DFT results

| crystal | symmetry | case | functional | remark | result |
|---|---|---|---|---|---|
| orthorhombic V3W | Cmcm | - | DFT-r2SCAN | - | mean atomic volume 13.9 Å3/atom |
| Hg2SSe | I-42d | (110) surface, 12.7 Å film | TASK | - | ionization potential (IP) 5.61 eV |
| Sc2Hf2Zr | R-3m | neutral Zr-on-Sc antisite, 35-atom cell, from the pure elements | DFT-PBEsol | - | energy of formation -0.07 eV |
| monoclinic HfTiMo2N4 | C2/m | (010) slab, film thickness 4.3 Å | DFT-HSE06 | doubtful: it includes the strain energy of another functional's geometry | surface energy 2.52 J m⁻² |
| monoclinic K2CaBr4 | C2/m | (100) slab, film thickness 18.3 Å | GAM | - | ionization potential (IP) 5.78 eV |
| tetragonal Ga2PBi | I-42d | neutral phosphorus monovacancy, periodic cell with 32 atoms | DFT-HSE06 | - | theoretical HOMO-LUMO gap 0.000 eV |
| tetragonal Ti3MoGa2 | P4/mmm | - | DFT-PBEsol | - | electronic DOS in a window of about ±0.4 eV centered on the Fermi energy 0.709 states/eV per atom |
| trigonal Nb2C | P-3m1 | (11-20) slab, film thickness 6.2 Å | DFT-PBEsol | - | work function φ 3.42 eV |
| Ag2WSe4 | - | tantalum atom occupying a tungsten lattice site in a sheet, 1 out of 4 | DFT-PBEsol | - | work function φ 5.50 eV |
| tetragonal Hf4Pd | I4/mmm | - | MACE-MPA-0 (machine-learned potential) | - | bulk modulus B0 122 GPa |
| monoclinic Sn3Si4C3 | Cm | neutral carbon-on-silicon antisite defect (next to 4 Si), 30-site supercell, all Δμ = 0 relative to the elemental phases | DFT-r2SCAN | - | energy of formation 0.24 eV |
| Al3BNAs2P | Cm | - | DFT-HSE06 | - | theoretical band gap 0.40 eV |
| Ni2Se3 | R-3c | - | PET-OMat-S (machine-learned potential) | - | mean atomic volume 17.4 Å3/atom |
| FePt2 | I4/mmm | (001) surface, 17.0 Å film | DFT-HSE06 | - | net spin moment 1.34 μB/atom |
| AuGaTe2 | P1 | - | rev-vdW-DF2 | - | theoretical widest gap in the density of states around EF 0.335 eV; theoretical HOMO-LUMO gap 0.335 eV |
| La2YRh4Sb3 | P-4m2 | neutral Y-on-Rh antisite (site 2 of 3), 30-atom cell | r2SCAN+D3(BJ)-ATM | - | electronic DOS in a window of about ±0.4 eV centered on the Fermi energy 0.558 states/eV per atom |
| monoclinic BaSr3Cu2 | C2/m | (110) slab, film thickness 8.3 Å | DFT-r2SCAN | - | work function φ 2.52 eV |
| FeCo3 | R-3m | (11-20) surface, 4.9 Å film | DFT-HSE06 | - | theoretical band gap 0.00 eV |
| monoclinic Cd2Sn2P3Sb | C2 | selenium atom occupying a phosphorus lattice site (site 2 of 2), 1 out of 12 | DFT-HSE06 | - | theoretical widest gap in the density of states around EF 0.551 eV; theoretical HOMO-LUMO gap 0.000 eV |
| D019 WIr3 | - | (10-11) slab, film thickness 6.4 Å | DFT-PBEsol | - | work function φ 5.05 eV |
| cubic IrRh3 | Pm-3m | - | optB88-vdW | doubtful: it includes the strain energy of another functional's geometry | formation enthalpy 0.01 eV per atom |
| orthorhombic Nb14RuPt | Cmmm | neutral hydrogen in an interstitial position, 32-site supercell, all Δμ = 0 relative to the elemental phases | PET-MAD-S 1.6 (machine-learned potential) | - | energy of formation -0.49 eV |
| RbLaSe2 | R-3m | (11-20) surface, 4.4 Å film | HSEsol | - | conduction band minimum below the vacuum level 1.92 eV |
| triclinic CuB2SnO6 | P-1 | neutral boron monovacancy, periodic cell with 30 atoms | r2SCAN+rVV10 | - | total magnetic moment per cell 4 μB; largest single-site spin moment (m_max) 0.926 μB |
| monoclinic Ni4ZnAl | C2/m | - | DFT-r2SCAN | - | electronic DOS in a window of about ±0.4 eV centered on the Fermi energy 1.014 states/eV per atom |
| In5P4Sb | Cm | (010) surface, 4.2 Å film | r2SCAN+D3(BJ)-ATM | - | conduction band minimum below the vacuum level 3.51 eV |
| Hf3Si | - | slab model of the (100) surface, thickness of about 11 Å, with substitution of the outermost Hf by Mn | DFT-r2SCAN | - | electronic DOS in a window of about ±0.2 eV centered on the Fermi energy 0.678 states/eV per atom; spin polarisation near the Fermi level -5.42 %; largest single-site spin moment (m_max) 4.158 μB |
| cubic KAt | Fm-3m | (001) slab, film thickness 14.4 Å | DFT-HSE06 | - | mean nearest-neighbour (NN) spacing 3.635 Å; film thickness t from the outermost nuclear positions 11.09 Å; closest atom–atom distance 3.605 Å |
| In2Al2N3P | Pm | - | DFT-HSE06 | - | electronic DOS in a window of about ±0.4 eV centered on the Fermi energy 0.025 states/eV per atom |
| Hf3GaN | Cmcm | neutral N vacancy, 30-atom cell, from the pure elements | r2SCAN+SOC | doubtful: it includes the strain energy of another functional's geometry | energy of formation 4.62 eV |
| FrTl3I4 | Cmmm | Cd substituting for Tl (site 1 of 2), 1 in 12 | vdW-DF2 | - | total magnetic moment per cell 1.01 μB; largest single-site spin moment (m_max) 0.304 μB |
| tetragonal InGa2Al2P5 | I-4m2 | selenium atom occupying a phosphorus lattice site (next to 2 Ga and 2 In), 10% Se substitution | DFT-HSE06 | - | theoretical widest gap in the density of states around EF 1.889 eV; theoretical HOMO-LUMO gap 0.000 eV |